{"compound": "COS adsorbed on H-terminated Si(111), with one H on each top Si atom", "system": "molecular adsorbate, areal density 0.87 nm⁻²", "method": "rev-vdW-DF2//r²SCAN+rVV10", "remark": "not checked against measurements", "binding energy to the surface (negative if bound) [eV]": -0.16}
{"compound": "H2O(ads) → OH(ads) + H(ads) on Ru(10-15) at a C2H5 precoverage of 5.9 nm⁻²", "system": "in-plane cell area 1.35 nm²", "method": "optB88-vdW//rev-vdW-DF2", "remark": "the same calculation in rev-vdW-DF2 missed its lab check on clean surfaces' barriers; the layer rearranges into a lower form than its reference; the layer has a lower arrangement that the search missed; the search may have missed a lower arrangement of the layer", "reverse activation barrier from the separately adsorbed products [eV]": 1.38}
{"compound": "β-Si3N4(0001) with 6.0 NH2 and 6.0 NH per nm²", "system": "band of the twist of NH2 bonded to Hf and Si (mixed with the wag of NH2 bonded to Hf and Si; 2 modes per cell) at the reacting site after the step N-H* + HfCl4 → N-HfCl3* + HCl, 1.5 nm² cell", "method": "r²SCAN+rVV10", "remark": "such values missed their lab check in r2SCAN+rVV10; the product may have lower forms", "lowest harmonic frequency in the band [1/cm]": 963, "maximum harmonic wavenumber among the band's modes [1/cm]": 978}
{"compound": "rock-salt magnesium monoxide", "system": "hydrogen–titanium complex (H(i)–Ti(Mg)), charge -1, spin 1, about C3v symmetry, nucleus: Ti with 1 H at 1.69 Å and 6 O at 2.23 to 2.25 Å, part of the defect and with the most spin", "method": "DD-PBE0 on HSE06 geometries", "remark": "transition-metal guests' couplings missed their lab check; much of the isotropic part may be the PAW potential's error; the orbital term is left out, and may be large", "isotropic hyperfine parameter a for ⁴⁷Ti [MHz]": 41.5}
{"compound": "α-aluminum(III) oxide", "system": "yttrium–magnesium complex (Y(Al)–Mg(Al)), ground-state structure at each charge state q", "method": "HSEsol", "remark": "not checked against measurements", "relaxation volume in charge state -1 with the Fermi level at the valence band maximum [Å³]": 17.5, "relaxation volume of the defect with charge -1, electron chemical potential at the CBM [Å³]": 9.5, "strain derivative of the defect formation energy, dE_f/dε, for biaxial tension in the (001) plane, q = -1, E_F at the VBM [meV/%]": -619, "dE_f/dε for uniaxial stress ∥ [100] (ε > 0 in tension, q = -1, E_F = E_VBM, min. over orientations) [meV/%]": -233, "upper limit over orientations of the formation energy vs. tensile strain slope, uniaxial stress along [100], charge -1, Fermi energy at the valence band edge [meV/%]": -204}
{"compound": "loss of one H atom from adsorbed C2H2 to the Rh(100) surface, leaving CHC* and H*", "method": "harmonic transition-state theory on RPBE//rev-vdW-DF2", "base-10 logarithm of the forward reaction rate constant in s⁻¹ at 200 °C": 5.7, "base-10 logarithm of the forward reaction rate constant in s⁻¹ at 300 °C": 7.1, "base-10 logarithm of the forward reaction rate constant in s⁻¹ at 400 °C": 8.1, "log10 k_b (s⁻¹ per site, unit coverages) at 300 °C": 6.9, "log10 of the reactive sticking coefficient at 300 °C": 0.0}
{"compound": "α-cristobalite SiO2(101) with 4.9 single silanols per nm²", "system": "band of the O-H stretch of hydrogen-bonded OH bonded to Hf and Si (one mode per cell) at the reacting site after the step Hf-O-H* + InMe3 → Hf-O-InMe2* + CH4 (earlier: HfCl4 binds at O-H and loses Cl as HCl, then H2O replaces the grafted group's Cl with OH, releasing HCl (three times)), 1.6 nm² cell", "method": "GGA-PBEsol", "remark": "such values missed their lab check in r2SCAN+rVV10; noisy force constants; the product may have lower forms", "ω_harm [1/cm]": 3293}
{"compound": "bilayer of H-WSTe (S-W-Te from the bottom) sliding from AbA BaB to AbA CbC stacking", "system": "stacking listed bottom to top, anions in uppercase", "method": "optB86b-vdW", "remark": "not checked against measurements; rough, as the gap is nearly or fully closed; sensitive to the choice of valence shells", "interlayer binding energy (BE) for the stacking sequence AbA BaB [meV/Å²]": 26.40, "barrier height ΔE for sliding out of the AbA BaB registry [meV per unit cell]": 31.73, "area-normalised barrier to interlayer sliding from AbA BaB stacking [meV/Å²]": 3.277, "sliding energy barrier from AbA CbC stacking [meV per unit cell]": 3.41, "maximum lateral restoring force per unit area for interlayer sliding out of AbA BaB stacking [MPa]": 657}
{"compound": "O interstitial near the amorphous HfO2/amorphous SiO2 interface", "system": "d = 6.0 Å from interface 1 into a-HfO2, bonding: 2 O (q = +2), 3 Hf (q = -2), E_F = VBM of a-HfO2, reference: molecular O2", "method": "r²SCAN", "remark": "one site in one model; not checked against measurements", "formation energy of the +2 charge state [eV]": -0.34, "formation energy of the +1 charge state [eV]": 0.11, "formation energy of the 0 charge state [eV]": 0.76}
{"compound": "Ga7AlAs8", "space_group": "F-43m", "system": "tantalum atom occupying a gallium lattice site (Ta(Ga)), ordered-alloy cell, site 4a, As coordination number 4, mean interatomic distance to these As atoms 2.46 Å", "method": "r²SCAN with HSE06 band edges", "remark": "spin-orbit coupling matters here, and is left out; less sure for a partly filled d or f shell; a charge may not be stable", "trap level E_t − E_v (+2/+1) [eV]": 0.24, "trap depth E_c − E_t (+2/+1) [eV]": 1.25}
{"compound": "A-lanthanum sesquioxide", "system": "nickel atom occupying a lanthanum lattice site (Ni(La)), net spin moment: 3 μB for charge 0, 2 μB for charge -1", "method": "HSE", "trap level E_t − E_v (0/-1) [eV]": 1.66, "trap depth E_c − E_t (0/-1) [eV]": 3.58}
{"compound": "the gas-phase reaction RhCp(CO)(NCMe) → RhCp(CO) + MeCN", "system": "NCMe: acetonitrile", "method": "ωB97M-V//PBE0-D3(BJ)", "remark": "not checked against measurements; a ground state's spin is unsure", "reaction Gibbs free energy at 700 K and 1 bar [kJ mol⁻¹]": 13}
{"compound": "amorphous InZnO_x (In/Zn = 5/1)", "system": "O atom (neighbours In at 2.10 Å (which has 5 O), In at 2.17 Å (5 O), In at 2.27 Å (6 O), In at 2.34 Å (5 O); 2.79 Å from the defect) at an O vacancy with one H 3.6 Å away (charge 0; as H on metal; the missing O was bonded to 4 In; the metals nearest to the vacant site are In at 2.0 Å, In at 2.2 Å, In at 2.4 Å, In at 2.5 Å and In at 3.5 Å)", "method": "r²SCAN", "remark": "a learned potential made the glass; it may ionize in a larger cell; this form is never the stable one in HSE06", "local s spin magnetization inside the PAW sphere [electrons]": 0.004, "α minus β p-electron population in the atom's PAW sphere [electrons]": 0.034}
{"compound": "ZrO2 (polar orthorhombic, No. 29) doped with Sr and Mo on 6.25% and 6.25% of the cation sites respectively", "system": "cell relaxed to zero stress, single Zr28Sr2Mo2O64 SQS, all units switched together through Pbcm, oxygen penetrating the cation planes", "method": "r²SCAN+rVV10", "volume per cation site at the transition state [Å³]": 33.63, "calculated band gap E_g (at the transition state) [eV]": 2.24}
{"compound": "AlI adsorbate on Al/Cu-terminated θ-phase CuAl2(101)", "method": "optB88-vdW//rev-vdW-DF2", "remark": "the same calculation in rev-vdW-DF2 missed its lab check on binding energies", "adsorption Gibbs free energy ΔG_ads(T, p) at T = 200 °C and p = 10 Pa, harmonic approximation [eV]": -0.69, "adsorption Gibbs free energy ΔG_ads(T, p) at T = 300 °C and p = 10 Pa, harmonic approximation [eV]": -0.45, "adsorption Gibbs free energy ΔG_ads(T, p) at T = 400 °C and p = 10 Pa, harmonic approximation [eV]": -0.21}
{"compound": "the aqueous cleavage of the Si-C bond of Si(OH)2F-CH3 (a cluster model of a low-k organosilicate) by two HF", "system": "3 further explicit waters, etchant at 1 mol/L, its parts already together, a second alternative to the lowest path found, associative path", "method": "DLPNO-CCSD(T)/CBS//B3LYP-D4 plus ωB97M-V/SMD solvation", "remark": "this method missed its lab check", "overall free-energy barrier ΔG‡ (25 °C, largest climb from the reactants or any earlier minimum) [kJ mol⁻¹]": 162.1}
{"compound": "(0001)-oriented wurtzite Ga0.67Sc0.33N between short-circuited (110)-oriented CoAl electrodes", "system": "abrupt-interface single-domain slab with 8 cation planes, minority cations forming ordered zigzag chains, film lattice imposed in plane on CsCl-type CoAl", "method": "PBEsol on r²SCAN+rVV10 geometries", "remark": "the same calculation in r2SCAN+rVV10 missed its lab check; the electrode is strained by up to 6.6%; includes any change in the interface's bonding", "change in electron Schottky barrier height on polarization reversal (P away from minus toward the electrode) [eV]": -0.69}
{"compound": "Me-amd(ads) → CH3NC(CH3)NCH2(ads) + H(ads) on RuAl(110) with Al/Ru termination", "system": "Me-amd: N,N'-dimethylacetamidinate", "method": "harmonic transition-state theory on rev-vdW-DF2", "remark": "this method missed its lab check on barriers", "base-10 logarithm of the forward reaction rate constant in s⁻¹ at 200 °C": 8.5, "base-10 logarithm of the forward reaction rate constant in s⁻¹ at 300 °C": 9.2, "base-10 logarithm of the forward reaction rate constant in s⁻¹ at 400 °C": 9.7, "log10 k_b (s⁻¹ per site, unit coverages) at 300 °C": 4.0}
{"compound": "Cu(111) (clean surface)", "system": "surface Cu atom (bonded to H and 9 Cu; 0.1 Å below the adsorbate-free surface's top heavy atom; one of 2 alike) beside the adsorbed product of the step SiH3(NiPr2) → SiH3* + NiPr2*, surface coverage 1.14 nm⁻²", "method": "r²SCAN+rVV10", "remark": "the product may have lower forms", "d_Cu-H [angstrom]": 1.90, "shortest Cu–Cu bond [angstrom]": 2.42, "max. Cu-Cu bond distance [angstrom]": 2.60}
{"compound": "the reaction Co(CO)3(NO)(g) + 4 SiH3Cl(g) → CoSi2(s) + 2 SiCl2(g) + 3 CO(g) + 6 H2(g) + NO(g)", "method": "rev-vdW-DF2", "remark": "this method missed its lab check, putting depositions too far uphill", "reaction energy without zero-point or thermal corrections [eV]": 4.70, "free energy change of the reaction at 200 °C, 1 bar of each gas [eV]": 0.08, "free energy change of the reaction at 300 °C, 1 bar of each gas [eV]": -0.78, "free energy change of the reaction at 400 °C, 1 bar of each gas [eV]": -1.64}
{"compound": "amorphous In-Ga-Zn-O (In:Ga:Zn = 2:1:1)", "system": "O atom (bonded to 3 In and 1 Ga; 2.48 Å from the defect) at interstitial H (charge -1; as H on metal; nearest metals In at 1.8 Å, Ga at 1.9 Å, Ga at 2.7 Å, Ga at 3.2 Å and In at 3.2 Å)", "method": "LAK on r²SCAN geometries", "remark": "such values missed their lab check; a learned potential made the glass; the structure isn't a minimum in HSE06; usually not the lowest form at this charge; includes a lasting rearrangement of the glass", "¹⁷O NMR quadrupolar coupling parameter C_Q [MHz]": 3.26}
{"compound": "cyclo[CH2CH2CH2CHCH] adsorbed on Mo/N-terminated β-Mo2N(001)", "method": "detailed balance with unit sticking on rev-vdW-DF2", "remark": "this method missed its lab check on binding energies", "log10 of the thermal desorption rate constant k_des in s⁻¹ at 200 °C": 0.6, "log10 of the thermal desorption rate constant k_des in s⁻¹ at 300 °C": 3.7, "log10 of the thermal desorption rate constant k_des in s⁻¹ at 400 °C": 5.8}
{"compound": "hydroxylated anatase TiO2(001) surface (4.7 terminal OH/nm²)", "system": "C atom (bonded to 3 H and Si; one of 2 alike) of intact adsorbed SiMe2(NMe2)2, surface coverage 0.78 nm⁻²", "method": "HSE06 ΔSCF on r²SCAN+rVV10 geometries", "remark": "not checked against measurements; the real surface's full reconstruction is left out; at best metastable, as a reacted form is lower", "C 1s core-level shift with respect to C bound to 3 H and Si in gaseous bis(dimethylamino)dimethylsilane [eV]": -0.35}
{"compound": "the aqueous cleavage of the Mo-N bond of MoO2(OH)-NHMoO2OH (a cluster model of the oxidised surface of a nitride of Mo) by H3PO4", "system": "3 further explicit waters, etchant at 1 mol/L, a path on which the metal first binds the new group", "method": "PBE0-D3(BJ)/SMD//B3LYP-D4", "remark": "this method missed its lab check; no saddle was found, so a constrained structure stands in for it; includes the metal's uptake of water; the metal may hold too few waters; forms with a further bridge, which can be much lower, were left out", "free energy of the third transition state (Mo-N bond breaking) with respect to the isolated reactants at 25 °C [kJ mol⁻¹]": -21.9}